First-principles data

PdPt3Si8 (C2/m)
functional: GAM
mean atomic volume: 15.4 Å³ per atom

WPd₈ (I4/mmm)
functional: r2SCAN
mean atomic volume: 14.9 Å³ per atom

Ba₃In₂As₄ (C2/m)
functional: SevenNet-0 (machine-learned potential)
mean atomic volume: 32.3 Å³ per atom

Sr₃Cu₂O₅ (Immm)
functional: MACE-MPA-0 (machine-learned potential)
mean atomic volume: 14.4 Å³ per atom

V2CrW (Imm2)
functional: SevenNet-l3i5 (machine-learned potential)
mean atomic volume: 13.6 Å³ per atom

ScNbO₄ (C2/m)
functional: r2SCAN
mean atomic volume: 13.7 Å³ per atom

RbK₇H₂Cl₂Br₄ (Cm)
functional: PET-OMat-S (machine-learned potential)
mean atomic volume: 34.0 Å³ per atom

Ti₁₂CuNi₃ (I4/mmm)
functional: PET-OMat-S (machine-learned potential)
mean atomic volume: 15.4 Å³ per atom

Pd2AgAuZn (Cmcm)
functional: PET-OMAD-S (machine-learned potential)
mean atomic volume: 15.1 Å³ per atom

Y2ScGe2 (P4/mbm)
functional: PBEsol
mean atomic volume: 22.2 Å³ per atom

Ra₂Sn (Fm3̄m)
functional: r²SCAN+SOC
mean atomic volume: 53.8 Å³ per atom

Y₃Pt₂Si₃ (Cmcm)
functional: PBEsol
mean atomic volume: 19.0 Å³ per atom